First-principles data

Within HSE06, ordered Cd0.8Zn0.2Te (I-4) is found to have a volume per atom of 34.0 Å³ per atom.
The (110) surface of Ba3Ga2 (C2/c) (18.4 Å film) was studied in HSE06, where its work function equals 2.20 eV.
A substitutional manganese impurity at the phosphorus site (Mn_{P}) in wurtzite-derived Mg2PN3 (1/6 substitution) was studied in PBEsol, where its M_tot per cell equals 2 μB and its maximum site-projected spin moment equals 1.664 μB.
A neutral Te vacancy (site 1 of 4) in Cd5Zn2Se3Te4 (P1) (28-atom cell) was studied in GW (G0W0 from HSE06), where its calculated widest band gap in the vicinity of the Fermi level equals 2.252 eV and its calculated E_gap (HOMO-LUMO) equals 2.252 eV.
Within r2SCAN, a neutral vacant niobium site (Va_{Nb}) (site 2 of 2) in ZnAuNb4C2 (P-6m2) (32-atom supercell, referenced to the pure elements) is found to have a formation energy E_f of 3.69 eV.
A neutral Sc interstitial in Sc2BiSbTe6 (Cm) (30-atom cell) was studied in r2SCAN+D3(BJ), where its largest displacement magnitude among host-lattice atoms equals 0.169 Å.
AuYCaGe (F-43m) was studied in PET-OMAD-S (machine-learned potential), where its minimum optical phonon frequency ω_min at the Γ point (imaginary modes negative) equals 68.33 cm^-1.
The (110) face of TiTe4 (P4/mcc) (thickness t = 9.1 Å) was studied in r2SCAN+SOC, where its valence band maximum below the vacuum level equals 4.67 eV.